Calculated properties

In the lab, SiC (3C, F-43m) shows a defect level above the valence band of 0.7 eV (for B, acceptor) and a defect level above the valence band of 730 meV (for B, acceptor, approximate).
Task: estimate the DD-r²SCAN result for B on the Si site in zinc-blende silicon carbide (M_tot = 1 μ_B at q = 0, M_tot = 0 μ_B at q = -1).
Answer: transition level above valence band (0/-1) 0.62 eV and transition level below conduction band (0/-1) 1.98 eV

Q: What does DFT-PBEsol give for an isolated W atom on a WS₂ monolayer under 1.5% in-plane biaxial tensile strain (remark: the same calculation in r2SCAN+rVV10 missed its lab check on barriers; a closer site of lower spin may have been missed; the adatom is metastable, as it's lower once it enters or rearranges the surface)?
A: The hopping diffusion barrier in the easiest direction is 0.627 eV.

Task: estimate the r²SCAN+rVV10 result for EtOH adsorbed on bare Ni(100) (coverage 1.04 per nm², intact).
Answer: net Bader charge on the adsorbate 0.02 e, work function change on adsorption -1.17 eV and magnitude of the adsorbate's Hirshfeld spin moment 0.00 μB

Task: estimate the r²SCAN+rVV10 result for a Cl atom (in Cl2Si; bonded to Si; one of 2 alike) of reacted SiCl2 (turned into Cl3Si (with Cl from the slab, on Si)) on Si(100)-(2×1), with one Cl on each dimer atom (coverage 0.85 per nm²) (remark: other products may be lower).
Answer: bond length Cl-Si 2.03 Å and height above the adsorbate-free surface's top heavy atom 1.5 Å